transition-state theory on r2SCAN+rVV10 predicts that (ethylcyclopentadienyl)(pyrrolyl)ruthenium adsorbed on a full inhibitor layer of aniline (bound by aniline → C6H6N* + ½ H2; 5.4 per nm²), less one molecule per cell, on bare Cu(111) (1.48 nm² cell, gas at 10 Pa) (remark: not checked against measurements; with estimated vibrations) has a log10 of the equilibrium fractional coverage by the intact molecule, ignoring reactions (250 °C) of -9.1.
transition-state theory on optB88-vdW//r2SCAN+rVV10 predicts that HfCl4 adsorbed on a full inhibitor layer of hexafluoroacetylacetone (enol) (bound by Hhfac + OH* → C5HO2F6* + H2O; 2.5 per nm²), less one molecule per cell, on amorphous HfO<sub>2</sub> surface with an OH density of 6.7 nm⁻² (1.19 nm² slab cell, gas phase at 10 Pa) (remark: not checked against measurements; one patch of a glass that a learned potential made; the reference layer relaxed to a lower form; with estimated vibrations) has a log10 of the equilibrium fractional coverage by the intact molecule, ignoring reactions (250 °C) of -0.1.
transition-state theory on rev-vdW-DF2//r2SCAN+rVV10 gives bis(cyclopentadienyl)dimethylhafnium adsorbed on a full inhibitor layer of acetic acid (bound by AcOH → C2H3O2* + ½ H2; 7.6 per nm²) on bare Ru(0001) (1.57 nm² cell, gas at 10 Pa) (remark: not checked against measurements; with estimated vibrations) a log10 of the equilibrium fractional coverage by the intact molecule, ignoring reactions (250 °C) of -10.9.
transition-state theory on rev-vdW-DF2//r2SCAN+rVV10 predicts that MoCl5 adsorbed on a full inhibitor layer of (dimethylamino)trimethylsilane (bound by SiMe3(NMe2) + H* → SiC3H9* + C2H7N; 2.3 per nm²) on rutile SnO<sub>2</sub>(110) terminated by 4.7 terminal and 4.7 bridging OH groups per nm² (1.29 nm² slab cell, gas phase at 10 Pa) (remark: not checked against measurements; sensitive to the slab's thickness; with estimated vibrations) has a log10 of the equilibrium fractional coverage by the intact molecule, ignoring reactions (400 °C) of -11.0.
transition-state theory on r2SCAN+rVV10 gives H2 adsorbed on Si(100)-(2×1), with one H on each dimer atom, carrying the product of Si-H* + Ru(EtCp)(dmpd) → Si-Ru(EtCp)* + Hdmpd (1.18 nm² slab cell, gas phase at 10 Pa) (remark: not checked against measurements; the reference surface relaxed to a lower form) a log10 of the equilibrium fractional coverage by the intact molecule, ignoring reactions (250 °C) of -5.0.
transition-state theory on r2SCAN+rVV10 predicts that Mo(CO)6 adsorbed on a full inhibitor layer of diethyl sulfide (bound by Et2S → C2H5S* + C2H5*; 2.2 per nm²), less one molecule per cell, on bare (100) face of TiN (1.78 nm² slab cell, gas phase at 10 Pa) (remark: not checked against measurements; the inhibitors move aside, over an unknown barrier; with estimated vibrations) has a log10 of the equilibrium fractional coverage by the intact molecule, ignoring reactions (250 °C) of -2.9.
transition-state theory on optB88-vdW//r2SCAN+rVV10 predicts that MoO2Cl2 adsorbed on a full inhibitor layer of octylphosphonic acid (bound by OctPO3H2 → PC8H18O3* + ½ H2; 5.9 per nm²), less one molecule per cell, on bare (110) face of molybdenum (1.54 nm² slab cell, gas phase at 10 Pa) (remark: not checked against measurements; it binds more strongly between the inhibitors; the reference layer relaxed to a lower form; with estimated vibrations) has a log10 of the equilibrium fractional coverage by the intact molecule, ignoring reactions (400 °C) of -6.0.
transition-state theory on optB88-vdW//r2SCAN+rVV10 gives (ethylcyclopentadienyl)(pyrrolyl)ruthenium adsorbed on bare c-TaN(100) (distorted) (1.54 nm² slab cell, gas phase at 10 Pa) (remark: not checked against measurements; a structure isn't fully relaxed; its electronic state is in doubt; the adsorbed molecule has a nearly broken bond; the ideal slab's distortion is peculiar to this cell) a log10 of the equilibrium fractional coverage by the intact molecule, ignoring reactions (250 °C) of 0.0.
transition-state theory on HSE06-D3(BJ)//r2SCAN+rVV10 gives tetrakis(dimethylamido)hafnium adsorbed on a full inhibitor layer of benzoic acid (bound by PhCOOH + NH2* → C7H5O2* + NH3; 4.3 per nm²), less one molecule per cell, on amorphous Si<sub>3</sub>N<sub>4</sub>, surface groups: 4.3 NH<sub>2</sub>/nm² + 4.3 NH/nm² (1.16 nm² slab cell, gas phase at 10 Pa) (remark: not checked against measurements; one patch of a glass that a learned potential made; the slab has a lower form; with estimated vibrations) a log10 of the equilibrium fractional coverage by the intact molecule, ignoring reactions (250 °C) of -8.1.
transition-state theory on rev-vdW-DF2//r2SCAN+rVV10 predicts that H2O adsorbed on a full inhibitor layer of (dimethylamino)dimethyl(octyl)silane (bound by SiMe2(nOct)(NMe2) → SiC11H26N* + CH3*; 1.3 per nm²) on bare (110) face of tungsten (1.48 nm² slab cell, gas phase at 10 Pa) (remark: r2SCAN+rVV10 missed its lab check on layers' densities and losses) has a log10 of the equilibrium fractional coverage by the intact molecule, ignoring reactions (250 °C) of -10.0.
transition-state theory on r2SCAN+rVV10 predicts that MoCl5 adsorbed on a full inhibitor layer of butylphosphonic acid (bound by BuPO3H2 + OH* → PC4H10O3* + H2O; 3.4 per nm²), less one molecule per cell, on amorphous MoO<sub>3</sub> with 4.1 × 10¹⁴ OH/cm² (model of Mo native oxide) (1.46 nm² slab cell, gas phase at 10 Pa) (remark: not checked against measurements; one patch of a glass that a learned potential made; the reference layer relaxed to a lower form; with estimated vibrations) has a log10 of the equilibrium fractional coverage by the intact molecule, ignoring reactions (400 °C) of -6.4.
transition-state theory on HSE06-D3(BJ)//r2SCAN+rVV10 gives tetrakis(dimethylamido)hafnium adsorbed on a full inhibitor layer of (dimethylamino)dimethyl(octyl)silane (bound by SiMe2(nOct)(NMe2) + H* → SiC10H23* + C2H7N; 2.8 per nm²), less one molecule per cell, on amorphous SiO<sub>2</sub> surface with an OH density of 4.1 nm⁻² (1.45 nm² slab cell, gas phase at 10 Pa) (remark: not checked against measurements; a better pose may have been missed; one patch of a glass that a learned potential made; the reference layer relaxed to a lower form; the slab has a lower form; with estimated vibrations) a log10 of the equilibrium fractional coverage by the intact molecule, ignoring reactions (250 °C) of -7.9.
transition-state theory on optB88-vdW//r2SCAN+rVV10 predicts that H2 adsorbed on amorphous Ta<sub>2</sub>O<sub>5</sub> with 4.7 OH/nm² after O-H* + Ru(dmpd)2 → O-Ru(dmpd)* + Hdmpd (1.27 nm² slab cell, gas phase at 10 Pa) (remark: not checked against measurements; one patch of a glass that a learned potential made; the precursor's own reaction is doubtful; the reference surface relaxed to a lower form; the slab has a lower form) has a log10 of the equilibrium fractional coverage by the intact molecule, ignoring reactions (250 °C) of -8.0.
transition-state theory on r2SCAN+rVV10 predicts that SiHCl3 adsorbed on H-passivated Ge(100)-2×1 with each dimer atom bonded to one H (1.28 nm² slab cell, gas phase at 10 Pa) (remark: not checked against measurements) has a log10 of the equilibrium fractional coverage by the intact molecule, ignoring reactions (250 °C) of -9.8.
transition-state theory on rev-vdW-DF2//r2SCAN+rVV10 predicts that RuO4 adsorbed on pristine Si–Co–Si trilayer-terminated CoSi<sub>2</sub>(111) (1.10 nm² slab cell, gas phase at 10 Pa) (remark: not checked against measurements) has a log10 of the equilibrium fractional coverage by the intact molecule, ignoring reactions (250 °C) of 0.0.
transition-state theory on optB88-vdW//r2SCAN+rVV10 gives tricarbonyl(2,3-dimethylbutadiene)ruthenium adsorbed on bare WC(0001), ending in W (0.88 nm² cell, gas at 10 Pa) (remark: not checked against measurements) a log10 of the equilibrium fractional coverage by the intact molecule, ignoring reactions (250 °C) of 0.0.
transition-state theory on optB88-vdW//r2SCAN+rVV10 predicts that tricarbonyl(trimethylenemethane)ruthenium adsorbed on a full inhibitor layer of ethanol (bound by EtOH + OH* → C2H5O* + H2O; 5.7 per nm²), less one molecule per cell, on native oxide of Co metal (wurtzite CoO(0001) model, 5.7 bridging OH groups per nm²) (1.40 nm² slab cell, gas phase at 10 Pa) (remark: not checked against measurements; this method nearly closes the oxide's gap; with estimated vibrations) has a log10 of the equilibrium fractional coverage by the intact molecule, ignoring reactions (250 °C) of -9.8.
transition-state theory on optB88-vdW//r2SCAN+rVV10 predicts that H2 adsorbed on a full inhibitor layer of trimethoxy(phenyl)silane (bound by SiPh(OMe)3 + H* → SiC8H11O2* + CH4O; 1.8 per nm²) on amorphous Al2O3 with 7.2 OH per nm² (1.11 nm² cell, gas at 10 Pa) (remark: r2SCAN+rVV10 missed its lab check on layers' densities and losses; one patch of a glass that a learned potential made; the slab has a lower form) has a log10 of the equilibrium fractional coverage by the intact molecule, ignoring reactions (250 °C) of -8.2.
transition-state theory on HSE06-D3(BJ)//r2SCAN+rVV10 predicts that H2 adsorbed on amorphous WO3 with 4.1 OH per nm² (a model of tungsten's native oxide), carrying the product of O-H* + RuCp2 → O-Ru(C5H5)* + CpH (1.46 nm² cell, gas at 10 Pa) (remark: not checked against measurements; one patch of a glass that a learned potential made; the precursor's own reaction is doubtful) has a log10 of the equilibrium fractional coverage by the intact molecule, ignoring reactions (250 °C) of -6.8.
transition-state theory on HSE06-D3(BJ)//r2SCAN+rVV10 predicts that MoO2Cl2 adsorbed on Si<sub>0.5</sub>Ge<sub>0.5</sub>(100) with OH on each dimer's Si and H on its Ge, on alternate sides of the row (1.22 nm² slab cell, gas phase at 10 Pa) (remark: not checked against measurements; a lower, reacted state exists; one random arrangement of the alloy) has a log10 of the equilibrium fractional coverage by the intact molecule, ignoring reactions (250 °C) of -4.3.
transition-state theory on optB88-vdW//r2SCAN+rVV10 predicts that bis(ethylcyclopentadienyl)ruthenium adsorbed on a full inhibitor layer of (dimethylamino)trimethylsilane (bound by SiMe3(NMe2) → SiC5H14N* + ½ H2; 1.9 per nm²), less one molecule per cell, on bare (111) face of iridium (1.59 nm² slab cell, gas phase at 10 Pa) (remark: not checked against measurements; with estimated vibrations) has a log10 of the equilibrium fractional coverage by the intact molecule, ignoring reactions (250 °C) of -1.4.